First-principles data

At the GFN1-xTB (tight binding) level, Ga$_6$InP$_7$ in R3m (+2% biaxial strain parallel to (0001)) shows an energy relative to the unstrained cell of 8.051 meV/atom and a mean in-plane stress, positive in tension of 2.733 GPa. At the GGA-PBEsol level, AlGa$_5$P$_4$Sb$_2$ in Pmm2 ((001) in-plane biaxial strain of +1.5%, no out-of-plane cell relaxation) shows an energy relative to the unstrained cell of 5.025 meV/atom and a mean in-plane stress, positive in tension of 2.286 GPa. At the r²SCAN level, AlCuMg$_2$Se$_4$ in I$\bar{4}$2m (-1.5% biaxial strain parallel to (100)) shows an energy relative to the unstrained cell of 2.156 meV/atom and a mean in-plane stress, positive in tension of -0.976 GPa. At the r²SCAN level, B$_3$P$_2$Sb in P3m1 (+1.5% biaxial strain parallel to (0001)) shows an energy relative to the unstrained cell of 6.603 meV/atom and a mean in-plane stress, positive in tension of 5.097 GPa. According to LAK, L12 Mn3Ge in Pm-3m (-1% biaxial strain in the (001) plane) (remark: doubtful) has an energy relative to the unstrained cell of 0.431 meV/atom and a mean in-plane stress, positive in tension of -0.626 GPa. At the r²SCAN level, BeO in F$\bar{4}$3m (-1% biaxial strain parallel to (110)) shows an energy relative to the unstrained cell of 2.560 meV/atom and a mean in-plane stress, positive in tension of -5.517 GPa. According to GGA-PBEsol, GaNiTa in F$\bar{4}$3m (+1% biaxial strain parallel to (001)) has an energy relative to the unstrained cell of 3.061 meV/atom and a mean in-plane stress, positive in tension of 3.177 GPa. At the vdW-DF-cx level, As2SSe2 in R-3m (+3% biaxial strain in the (0001) plane) shows an energy relative to the unstrained cell of 14.22 meV/atom and a mean in-plane stress, positive in tension of 3.280 GPa. At the r²SCAN+rVV10 level, Al$_2$Se$_5$ in C2/m (-3% axial strain along [010] at fixed cross-section) shows an energy relative to the unstrained cell of 7.747 meV/atom and a uniaxial stress, positive in tension of -3.301 GPa. According to r²SCAN+D3(BJ)-ATM+SOC, CaCu$_2$GeTe$_4$ in I$\bar{4}$2m (-2.4% biaxial strain parallel to (100)) has an energy relative to the unstrained cell of 3.665 meV/atom and a mean in-plane stress, positive in tension of -0.823 GPa. At the PBEsol+D3 level, ClFILa in R3m (+0.75% biaxial strain parallel to (0001)) shows an energy relative to the unstrained cell of 1.171 meV/atom and a mean in-plane stress, positive in tension of 0.961 GPa. At the optB88-vdW level, Li2TlAsI6 in R-3 (+1% uniaxial strain along [0001]) shows an energy relative to the unstrained cell of 0.132 meV/atom and a uniaxial stress, positive in tension of 0.110 GPa. According to r²SCAN, Ge$_3$Si$_2$Sn in Cm (+1% biaxial strain parallel to (001)) has an energy relative to the unstrained cell of 2.209 meV/atom and a mean in-plane stress, positive in tension of 1.478 GPa. At the PET-OMat-S (machine-learned potential) level, fluorite-type Al$_2$Au ((111) in-plane biaxial strain of -1.5%, no out-of-plane cell relaxation) shows an energy relative to the unstrained cell of 5.403 meV/atom and a mean in-plane stress, positive in tension of -3.799 GPa. According to r²SCAN+rVV10+SOC, Ag$_2$CsF$_6$Rh in R$\bar{3}$ (+1.6% axial strain along [11$\bar{2}$0] at fixed cross-section) has an energy relative to the unstrained cell of 1.085 meV/atom and a uniaxial stress, positive in tension of 1.249 GPa. At the MS1 level, BeCd2O3 in Imm2 (-2.4% biaxial strain in the (001) plane) shows an energy relative to the unstrained cell of 5.614 meV/atom and a mean in-plane stress, positive in tension of -2.951 GPa.